Q: What does DFT-PBEsol give for hexagonal ordered ScSe$_{0.5}$S$_{0.5}$ (space group P6$_{3}$/mmc)?
A: The bulk modulus is 102 GPa.

Q: What does DFT-r2SCAN give for orthorhombic ordered Al$_{0.75}$In$_{0.25}$P$_{0.5}$As$_{0.5}$ (space group Pmm2)?
A: The bulk modulus is 78 GPa.